DFT results

Crystal & Case & Functional & Remark & Result \\
\hline
m-phase ZrO₂(010) film between TiN(001) contacts with 5.5 added oxygen atoms per square nanometer & Ti atom (bonded to 5 N at 1.93 to 2.16 Å and 1 F at 2.45 Å; bonded to the added F; 2.2 Å into the electrode from the electrode's outer plane) at interstitial F (2.4 Å into the electrode from the electrode's outer plane) in a stack & PBEsol ΔSCF on r²SCAN geometries & atoms' shifts narrowly missed their lab check; one small model of the interface; includes a wider rearrangement of the stack; atoms move off their sites & Ti 2p chemical shift relative to the same atom in the absence of the defect -0.21 eV; initial-state contribution to the Ti 2p core-level shift relative to the same atom without the defect -0.20 eV; final-state term of ΔE_B(Ti 2p) relative to the same atom in the defect-free model -0.01 eV \\
monoclinic HfO₂ & Ti in an interstitial position (Tiᵢ), charge 0, atom: Ti with 6 O at 2.05 to 2.62 Å and 3 Hf at 2.49 to 2.84 Å, part of the defect & r²SCAN ΔSCF & such values missed their lab check, which had only other elements; the ground state's spin is unsure & Ti 2p binding energy minus that of titanium substituting for hafnium in charge state 0 -5.66 eV; initial-state Ti 2p binding-energy shift with respect to the Ti_Hf defect with charge 0 -4.97 eV; Ti 2p XPS shift due to final-state effects (referenced to titanium substituting for hafnium in the 0 charge state) -0.69 eV \\